{"compound": "InBP2", "space_group": "R3m", "system": "phosphorus-site sulfur (S_P) (next to 3 B), 25% S doping", "method": "r2SCAN", "electronic density of states near the Fermi level (within about 0.4 eV) [states/eV per atom]": 0.215}
{"compound": "Nb3W2Mo", "space_group": "P4/mmm", "method": "BLYP", "electronic density of states near the Fermi level (within about 0.4 eV) [states/eV per atom]": 0.692}
{"compound": "tricopper silicide", "space_group": "C2/m", "method": "HSE03", "electronic density of states near the Fermi level (within about 0.4 eV) [states/eV per atom]": 0.252}
{"compound": "Ti3Nb3Al10", "space_group": "Cmmm", "system": "neutral aluminum vacancy defect (v_Al) (next to 6 Al, 2 Nb and 4 Ti), supercell of 32 atoms", "method": "r2SCAN", "electronic density of states near the Fermi level (within about 0.4 eV) [states/eV per atom]": 0.540}
{"compound": "ScZrIrAg", "space_group": "F-43m", "system": "neutral scandium-on-silver antisite defect (Sc_Ag), supercell of 32 atoms", "method": "HSE06", "electronic density of states near the Fermi level (within about 0.4 eV) [states/eV per atom]": 0.615}
{"compound": "ruthenium monoboride", "space_group": "P-6m2", "system": "ruthenium-site antimony (Sb_Ru), on 1 of 18 sublattice sites", "method": "optB88-vdW", "electronic density of states near the Fermi level (within about 0.4 eV) [states/eV per atom]": 0.305}
{"compound": "Hf2ZrSe2Te4", "space_group": "P3m1", "system": "selenium-site antimony (Sb_Se) (next to 3 Zr), on 1 of 8 sublattice sites", "method": "r2SCAN", "electronic density of states near the Fermi level (within about 0.4 eV) [states/eV per atom]": 0.190}
{"compound": "ScCu5Sn2", "space_group": "P4/mmm", "system": "scandium-site hafnium (Hf_Sc), on 1 of 4 sublattice sites", "method": "r²SCAN+SOC", "electronic density of states near the Fermi level (within about 0.4 eV) [states/eV per atom]": 0.299}